Simulation summary

With HSE06, we obtain for the calcium yttrium oxide Ca2YO3 (space group P-3m1, trigonal) a calculated band gap E_g of 0.0 eV. With PBEsol, we obtain for IrCuCdGa (space group I-4m2) (on the lattice of IrCuZnGa) a calculated band gap E_g of 0.0 eV. With LDA, we obtain for Ti4AlC2Se (space group P-6m2, hexagonal) a calculated band gap E_g of 0.0 eV. Calculations on the strontium tantalum oxide Sr2TaO4 (space group I4/mmm, tetragonal) with HSE03 yield a calculated band gap E_g of 0.0 eV.